Simulation summary

## Co3Zn (R-3m), (10-10) surface, 4.3 Å film
HSEsol results
theoretical band gap E_g: 0.00 eV

## europium hydride bromide (P4/nmm)
TASK results
theoretical band gap E_g: 0.74 eV

## Sc₃NiZn₂ (P4/mmm), (110) face, 6.8 Å thick
HISS results
theoretical band gap E_g: 0.00 eV

## Cu₂ZnSiS₃Te (Cc)
HSE06 results
theoretical band gap E_g: 1.10 eV

## Ti₂TaNb₈ (C2/m), (100) face, 11.6 Å thick
HISS results
theoretical band gap E_g: 0.00 eV

## InGa3PSb3 (P1), (010) surface, 4.3 Å film
HSE06 results
theoretical band gap E_g: 1.81 eV

## MnRh₃Pt (P2₁/m), (010) face, 3.8 Å thick
r²SCAN results
remark: not the ground state; doubtful
theoretical band gap E_g: 0.00 eV

## Ca3Y (P4/nmm), (101) surface, 11.1 Å film
HISS results
theoretical band gap E_g: 0.00 eV